Simulation summary

When C$_6$H$_{22}$Cl$_7$N$_4$Rh (C2/c) is calculated with r2SCAN+rVV10, the shortest N–H distance is 1.03 Å, the shortest H–C distance is 1.09 Å, the shortest H–Cl distance is 2.14 Å and the shortest Rh–Cl distance is 2.35 Å.

When Sc3SnB (Pm-3m) is calculated with r2SCAN, the elastic shear modulus is 74.9 GPa, the modulus of elasticity is 175 GPa, the Poisson's ratio (μ) is 0.17, the calculated density is 4.37 g cm⁻³, the modulus of hydrostatic compression is 88.1 GPa and the elastic anisotropy index Aᵁ is 0.10.

When Co$_3$P$_2$Sm (Pmmn) is calculated with r2SCAN, the ⟨V$_{Bader}$⟩(Sm) is 15.8 Å3, the ⟨V$_{Bader}$⟩(Co) is 11.3 Å3 and the ⟨V$_{Bader}$⟩(P) is 15.2 Å3.

We ran HSE06 on AgBaTe$_3$Y (P2$_1$/m) and found that its computed minimum direct band gap is 1.25 eV, its computed fundamental gap including spin–orbit effects is 1.02 eV and its computed minimum direct band gap with spin-orbit coupling is 1.06 eV.

We ran r2SCAN on Ag$_2$Sr$_8$Zn (Cm) and found that its Zn local moment is 0.15 μB.

When MnMoV$_4$ (P4/mmm) is calculated with r2SCAN, the V$_{zz}$(Mo) is -0.87 ×10²¹ V/m², the (V$_{xx}$ − V$_{yy}$)/V$_{zz}$ at the Mo site is 0.00, the size of the Mo NMR quadrupolar coupling C$_Q$ is 0.460 MHz, the position of the highest-frequency peak in the molybdenum NQR spectrum is 0.138 MHz, the V$_{zz}$(Mn) is -2.00 ×10²¹ V/m² and the (V$_{xx}$ − V$_{yy}$)/V$_{zz}$ at the Mn site is 0.00.

When La6Ag2In (Immm) is calculated with r2SCAN, the La 5d partial density of states at the Fermi level per eV per La atom is 1.38, the La 4f partial density of states at the Fermi level per eV per La atom is 0.13, the Ag 4d partial density of states at the Fermi level per eV per Ag atom is 0.074, the In 5s partial density of states at the Fermi level per eV per In atom is 0.044 and the In 5p partial density of states at the Fermi level per eV per In atom is 0.47.

We ran r2SCAN+rVV10 on Br$_4$P$_2$ (P$\bar{1}$) and found that its computed VBM–CBM gap is 2.2 eV.